formula & symmetry & system & functional & remark & density of states within about 0.2 eV of the Fermi level [states/eV per atom] \\
\hline
Sr2Cr2O5 & Pmmm & no spin & r2SCAN-L & doubtful & 0.714 \\